DFT results

Calculations on the (010) surface of Cd3ZnS3Te [Cm] (10.3 Å film) with HISS yield a calculated energy band gap of 2.85 eV.
Calculations on the (100) surface of Hf6FeNi [I4/mmm] (11.2 Å film) with HSE yield a density of states within about 0.2 eV of the Fermi energy of 0.686 states/eV per atom.